DFT results

transition-state theory on optB88-vdW//r2SCAN+rVV10 (no better than guessing on published processes) predicts that the initial uptake of hydridodimethylaluminium with no inhibitor on clean TiN(100) versus NH2/NH-terminated amorphous Si3N4 (4.3 and 4.3 nm⁻², respectively) (precursor partial pressure 10 Pa) (remark: r2SCAN+rVV10 missed its lab check on sticking probabilities; first steps on ideal surfaces, not a film's selectivity; one patch of a glass that a learned potential made; the slab has a lower form; this approach missed its lab check on selectivity; uptake on Si3N4 may be too high; uptake on TiN(100) may be too high) has a log10 of the uptake rate on TiN(100) over that on Si3N4 (150 °C) of 0.0 and a log10 of the uptake rate on TiN(100) over that on Si3N4 (250 °C) of 0.0.